Simulation summary

| Crystal | Space group | Functional | Highest principal refractive index n_max (450 nm) |
|---|---|---|---|
| PbBi4Mg2Ti3O15 | P1 | r2SCAN with the gap of HSE06, with independent particles | 2.42 |
| PbBi2MgTi2O9 | P3c1 | r2SCAN with the gap of HSE06, with independent particles | 2.58 |